At the B3LYP-D4/C-PCM with 12 explicit outer waters level, [Mg(C2H3O2)(OH)(H2O)4](aq) (octahedral, singlet, ligand bound by 1 carboxyl O; ligand, in any protonation state: acetate) shows an avg. d(Mg–O_carboxyl) of 2.085 Å, a d_avg(Mg–OH) of 2.042 Å, an average magnesium–water bond length of 2.123 Å, a number of H-bonds donated by the solute to the outer waters of 7 and a number of hydrogen bonds accepted from outer-sphere water molecules of 6.